Task: estimate the transition-state theory on r²SCAN+rVV10 result for the reaction Ru(dmbd)(CO)3 → Ru(dmbd)(CO)2* + CO (Ru(dmbd)(CO)3 = tricarbonyl(2,3-dimethylbutadiene)ruthenium) on clean a-HfO<sub>2</sub> surface (cell footprint 1.19 nm², gas pressure set to 10 Pa) (remark: this method missed its lab check on sticking probabilities; a lower path may exist; one patch of a glass that a learned potential made).
Answer: Arrhenius activation energy of the reaction from the adsorbed state (250 °C) 1.31 eV, log10 of the prefactor of the reaction from the adsorbed state in s⁻¹ (250 °C) 12.1, log10 of the rate constant of the reaction from the adsorbed state in s⁻¹ (250 °C) -0.5, log10 of the reverse rate constant in s⁻¹ (250 °C) 9.3 and log10 of the reaction probability per collision (250 °C) -7.1

Task: estimate the transition-state theory on r²SCAN+rVV10 result for the reaction O-H* + Ru(acac)2(CO)2 → O-Ru(acac)(CO)2* + Hacac (Ru(acac)2(CO)2 = bis(acetylacetonato)dicarbonylruthenium) at a full inhibitor layer of acetic acid (bound by AcOH + OH* → C2H3O2* + H2O; 0.7 per nm²) on methylated a-SiO<sub>2</sub> slab modeling SiOCH, bearing 2.8 Si-CH<sub>3</sub> groups and 1.4 OH groups per nm² (cell footprint 1.45 nm², gas pressure set to 10 Pa) (remark: not checked against measurements; crowded by its periodic images; from a constrained structure, not a true saddle; one patch of a glass that a learned potential made; the slab may have a lower form; the top may be a constrained point on the way into the layer; with estimated vibrations).
Answer: Arrhenius activation energy of the reaction from the adsorbed state (250 °C) 1.95 eV, log10 of the prefactor of the reaction from the adsorbed state in s⁻¹ (250 °C) 11.7 and log10 of the rate constant of the reaction from the adsorbed state in s⁻¹ (250 °C) -7.1

Q: What does transition-state theory on rev-vdW-DF2//r²SCAN+rVV10 give for the reaction HfCl4 → HfCl3* + Cl* at a full inhibitor layer of 1-octanethiol (bound by OctSH → C8H17S* + ½ H2; 6.1 per nm²), less one molecule per cell, on bare tungsten(110) (cell footprint 1.48 nm², gas pressure set to 10 Pa) (remark: not checked against measurements; from a constrained structure, not a true saddle; the inhibitors move aside, over an unknown barrier; the top may be a constrained point on the way into the layer; with estimated vibrations)?
A: The Arrhenius activation energy of the reaction from the adsorbed state (250 °C) is 1.24 eV, the log10 of the rate constant of the reaction from the adsorbed state in s⁻¹ (250 °C) is 0.1, the log10 of the reverse rate constant in s⁻¹ (250 °C) is 2.3 and the log10 of the forward rate per site in s⁻¹, ignoring the reverse reaction (250 °C) is -11.2.

Q: What does transition-state theory on r²SCAN+rVV10 give for the reaction [C6H12BO2]* + HfCl4 → Cl* + [C6H12BO2]HfCl3* at a full inhibitor layer of pinacolborane (bound by HBpin → BC6H12O2* + ½ H2; 2.7 per nm²) on bare Cu(111) (1.48 nm² cell, gas at 10 Pa) (remark: not checked against measurements; from a constrained structure, not a true saddle; the top may be a constrained point on the way into the layer; with estimated vibrations)?
A: The Arrhenius activation energy of the reaction from the adsorbed state (250 °C) is 1.52 eV, the log10 of the prefactor of the reaction from the adsorbed state in s⁻¹ (250 °C) is 13.1, the log10 of the rate constant of the reaction from the adsorbed state in s⁻¹ (250 °C) is -1.6, the log10 of the reverse rate constant in s⁻¹ (250 °C) is 1.3 and the log10 of the forward rate per site in s⁻¹, ignoring the reverse reaction (250 °C) is -11.6.

Q: What does transition-state theory on r²SCAN+rVV10 give for the reaction [C4H9S]* + RuCpEt(CO)2 → [C4H9S]Ru(C5H5)Et(CO)* + CO (RuCpEt(CO)2 = dicarbonyl(cyclopentadienyl)(ethyl)ruthenium) at a full inhibitor layer of butanethiol (bound by BuSH → C4H9S* + ½ H2; 5.6 per nm²), less one molecule per cell, on clean TiN (100) facet (cell footprint 1.78 nm², gas pressure set to 10 Pa) (remark: not checked against measurements; a higher saddle may lie on the way; from a constrained structure, not a true saddle; its electronic state is in doubt; the reference layer relaxed to a lower form; with estimated vibrations)?
A: The Arrhenius activation energy of the reaction from the adsorbed state (250 °C) is 3.26 eV, the log10 of the prefactor of the reaction from the adsorbed state in s⁻¹ (250 °C) is 12.0 and the log10 of the rate constant of the reaction from the adsorbed state in s⁻¹ (250 °C) is -19.4.

Task: estimate the transition-state theory on rev-vdW-DF2//r²SCAN+rVV10 result for the reaction [C4H9S]* + Hf(MeCp)2Me2 → Me* + [C4H9S]Hf(MeCp)2Me (Hf(MeCp)2Me2 = dimethylbis(methylcyclopentadienyl)hafnium) at a full inhibitor layer of butanethiol (bound by BuSH → C4H9S* + ½ H2; 5.7 per nm²) on bare ruthenium(0001) (cell footprint 1.57 nm², gas pressure set to 10 Pa) (remark: not checked against measurements; a structure isn't fully relaxed; an inhibitor lifts off the surface, over an unknown barrier; from a constrained structure, not a true saddle; with estimated vibrations).
Answer: Arrhenius activation energy of the reaction from the adsorbed state (250 °C) 3.47 eV, log10 of the rate constant of the reaction from the adsorbed state in s⁻¹ (250 °C) -22.2 and log10 of the reaction probability per collision (250 °C) -36.8